Calculated properties

We ran PET-OMAD-S (machine-learned potential) on Ga<sub>3</sub>AlAs<sub>4</sub> in Pm, no. 6 (-1% biaxial strain in the (001) plane) and found that its energy relative to the unstrained cell is 2.193 meV/atom and its mean in-plane stress, positive in tension is -1.558 GPa.

When SnSi<sub>4</sub>C<sub>5</sub> in I-4m2, no. 119 is calculated with r²SCAN, the calculated band gap is 1.4 eV.

When rhombohedral perovskite CsGeBr<sub>3</sub> is calculated with GGA-PBE (remark: doubtful), the mean electronic relative permittivity is 4.052 and the long-wavelength refractive index (mean over directions) is 2.013.

We ran r²SCAN+D4 on HInO<sub>2</sub> in Pmn2<sub>1</sub>, no. 31 (-2.4% biaxial strain in the (001) plane) and found that its mean electron mass is 0.27 electron masses.

We ran PBE+D3(BJ) on VSSe in P3m1, no. 156 (+0.8% biaxial strain in the (0001) plane) and found that its strain normal to the (0001) plane is -0.628 %.

We ran PBE+D3(BJ) on tetragonal LaOBiS<sub>2</sub> (+1.5% uniaxial strain along [110], other dimensions held) and found that its lowest optical phonon at the zone centre (negative if imaginary) is -76.49 cm⁻¹.

When YInN2 in R-3m is calculated with DFT-LDA (remark: doubtful: it includes the strain energy of another functional's geometry), the energy of formation is -1.0 eV per atom.

When YGa<sub>3</sub> in Pm-3m, no. 221 is calculated with GGA-PBE, the volume is 20 Å³ per atom.